1T-ZrTe2 in P-3m1, K substituting for Zr, 1 in 9; LDA; average DOS within approximately ±0.4 eV of the Fermi level: 0.390 states/eV per atom
LaCuO3 in Imma, neutral O vacancy (6-fold site), 40-atom cell; SOGGA; average DOS within approximately ±0.4 eV of the Fermi level: 0.286 states/eV per atom
Mo2V2S5Se3 in Pm; r2SCAN+D3(BJ); average DOS within approximately ±0.4 eV of the Fermi level: 0.496 states/eV per atom
Hf15TiIr8 in R-3m; HSE06; average DOS within approximately ±0.4 eV of the Fermi level: 0.634 states/eV per atom